First-principles data

AsP2Se6Tl [P21, monoclinic] was studied in MACE-MPA-0 (machine-learned potential), where its bulk modulus B equals 8 GPa. NaBaAgHfS4 [P-42c] was studied in MS1, where its V/N equals 26.2 A^3/atom. Co2Pt7 [P-31m, trigonal] was studied in PBEsol+SOC, where its density of electronic states g(E) within roughly 0.2 eV on either side of the Fermi level equals 1.163 states/eV per atom, its highest spin moment of any atom equals 1.988 μB and its magnitude of the largest atomic orbital magnetic moment equals 0.108 μB. Ba3Ge2Si2 [Immm, orthorhombic] (+0.75% (001) biaxial strain) was studied in r²SCAN, where its V/N equals 29.7 A^3/atom. Within LDA, CuEuFS [P4/nmm, tetragonal] is found to have a highest spin moment of any atom of 6.738 μB. Y3Ga2PbGe [Cm] was studied in r²SCAN, where its density of electronic states g(E) within roughly 0.2 eV on either side of the Fermi level equals 0.549 states/eV per atom. Within MS0, Cd3SSnTe3 [P3m1, trigonal] (+1.6% (11-20) biaxial strain, out-of-plane dimension fixed) is found to have a strain energy per atom of 2.983 meV/atom and an average in-plane stress (tensile positive) of 1.022 GPa. PtCu4Ni2 [P-1] was studied in GGA-PBEsol, where its density of electronic states g(E) within roughly 0.2 eV on either side of the Fermi level equals 0.741 states/eV per atom.